InAl$_2$C (P6$_3$/mmc, hexagonal) by DFT (r2SCAN) → electronic DOS in a window of about ±0.2 eV centered on the Fermi energy 0.117 states/eV per atom, G$_H$ 62.41 GPa, Young's modulus E in the Hill approximation 157.2 GPa, C$_{11}$ 266.7 GPa, C$_{12}$ 74.10 GPa, C$_{13}$ 15.65 GPa
LaAuZnBi$_2$ (P3m1, trigonal) by DFT (r2SCAN) (remark: doubtful: the average over energy may be far from the value at the Fermi level itself, and can even change the other way) → electronic DOS in a window of about ±0.2 eV centered on the Fermi energy 0.045 states/eV per atom
W$_5$Ta (P4/mmm, tetragonal), biaxial ε$_∥$ = +1%, (001) plane by DFT (r2SCAN) → electronic DOS in a window of about ±0.2 eV centered on the Fermi energy 0.354 states/eV per atom, E(ε) − E(0) 5.017 meV per atom, average in-plane stress (tensile positive) 4.953 GPa
TiNb$_3$CN$_3$ (R3m, rhombohedral), biaxial ε$_∥$ = -3%, (10$\bar{1}$0) plane by MVS → electronic DOS in a window of about ±0.2 eV centered on the Fermi energy 0.343 states/eV per atom
K2HfRuO6 (No. 225) by MS2 → electronic DOS in a window of about ±0.2 eV centered on the Fermi energy 0.376 states/eV per atom, spin polarization near the Fermi level 72.06 %, largest local spin magnetic moment μ$_{spin}$ 1.193 μB
RuCu$_2$ (P$\bar{3}$m1, trigonal) by hybrid DFT (HSE06) → electronic DOS in a window of about ±0.2 eV centered on the Fermi energy 0.477 states/eV per atom, Fermi-surface average of v$_F$ 7.021 10⁵ m/s
Cu$_7$Pd$_2$ (P$\bar{3}$1m, trigonal) by DFT (r2SCAN) → electronic DOS in a window of about ±0.2 eV centered on the Fermi energy 0.337 states/eV per atom
TaPt6Ni2 (C2/m) by DFT-PBEsol → electronic DOS in a window of about ±0.2 eV centered on the Fermi energy 0.923 states/eV per atom
Ni$_5$GaP (P4/mmm, tetragonal), biaxial ε$_∥$ = +0.8%, (100) plane by DFT-PBEsol → electronic DOS in a window of about ±0.2 eV centered on the Fermi energy 0.182 states/eV per atom, E(ε) − E(0) 1.372 meV per atom, average in-plane stress (tensile positive) 2.401 GPa
Ti$_4$CoCu (P4/mmm, tetragonal) by DFT-PBEsol → electronic DOS in a window of about ±0.2 eV centered on the Fermi energy 0.652 states/eV per atom, spin polarization near the Fermi level -0.68 %, largest local spin magnetic moment μ$_{spin}$ 0.350 μB
Ca2Co3Au (R-3m) by r2SCAN+rVV10 → electronic DOS in a window of about ±0.2 eV centered on the Fermi energy 0.605 states/eV per atom, spin polarization near the Fermi level -59.54 %, G$_H$ 42.51 GPa, Young's modulus E in the Hill approximation 109.3 GPa, C$_{11}$ 158.0 GPa, C$_{12}$ 66.15 GPa
YO (Fm-3m) by DFT-PBEsol → electronic DOS in a window of about ±0.2 eV centered on the Fermi energy 0.391 states/eV per atom, Fermi-surface average of v$_F$ 8.664 10⁵ m/s, G$_H$ 90.32 GPa, Young's modulus E in the Hill approximation 227.4 GPa, C$_{11}$ 349.9 GPa, C$_{12}$ 60.54 GPa
MgSc$_2$Ru (P4/mmm, tetragonal) by SCAN → electronic DOS in a window of about ±0.2 eV centered on the Fermi energy 0.455 states/eV per atom, Fermi-surface average of v$_F$ 3.784 10⁵ m/s
Cu$_2$Al$_3$ (P$\bar{3}$m1, trigonal), biaxial ε$_∥$ = -0.8%, (10$\bar{1}$0) plane by PBEsol+D3 → electronic DOS in a window of about ±0.2 eV centered on the Fermi energy 0.250 states/eV per atom
Fe$_2$In (P$\bar{3}$m1, trigonal), cell parameters taken from Fe$_2$Al by rMGGAC → electronic DOS in a window of about ±0.2 eV centered on the Fermi energy 0.291 states/eV per atom, Fermi-surface average of v$_F$ 7.070 10⁵ m/s, spin polarization near the Fermi level 14.33 %, largest local spin magnetic moment μ$_{spin}$ 2.575 μB
AuGe$_4$P$_2$ (C2/m, monoclinic) by WC → electronic DOS in a window of about ±0.2 eV centered on the Fermi energy 0.289 states/eV per atom
Zr2Ta2CN3 (Imm2) by hybrid DFT (HSE06) → electronic DOS in a window of about ±0.2 eV centered on the Fermi energy 0.318 states/eV per atom
ZrTi2VC4 (C2/m), -1.2% biaxial strain in the (001) plane by revTPSS (remark: doubtful: the average over energy may be far from the value at the Fermi level itself, and can even change the other way) → electronic DOS in a window of about ±0.2 eV centered on the Fermi energy 0.283 states/eV per atom
Mg$_2$RhIn (Cmcm, orthorhombic), +2.4% shear, axes [001] and [010] by DFT (r2SCAN) → electronic DOS in a window of about ±0.2 eV centered on the Fermi energy 0.406 states/eV per atom, E(ε) − E(0) 1.405 meV per atom, shear component of the stress tensor 0.993 GPa
SrCd$_2$Sn$_2$ (P2$_1$/m, monoclinic), cell parameters taken from SrZn$_2$Sn$_2$ by DFT-PBEsol → electronic DOS in a window of about ±0.2 eV centered on the Fermi energy 0.183 states/eV per atom, G$_H$ 26.19 GPa, Young's modulus E in the Hill approximation 71.66 GPa, Poisson's ratio (Voigt–Reuss–Hill average) 0.368, longitudinal wave velocity of the polycrystalline aggregate 4.037 km/s, transverse sound velocity v$_t$ of the polycrystalline aggregate 1.844 km/s
Zr$_3$B$_4$ (Immm, orthorhombic) by optB88-vdW → electronic DOS in a window of about ±0.2 eV centered on the Fermi energy 0.476 states/eV per atom
NbMoTe$_4$ (Amm2, orthorhombic), under uniaxial strain of +0.8% in the [100] direction by hybrid DFT (HSE06) → electronic DOS in a window of about ±0.2 eV centered on the Fermi energy 0.373 states/eV per atom
Al$_3$O (P6$_3$22, hexagonal), cell parameters taken from Sc$_3$O by SCAN → electronic DOS in a window of about ±0.2 eV centered on the Fermi energy 0.341 states/eV per atom
SrAuIn$_2$Ge (I4mm, tetragonal) by BEEF-vdW → electronic DOS in a window of about ±0.2 eV centered on the Fermi energy 0.280 states/eV per atom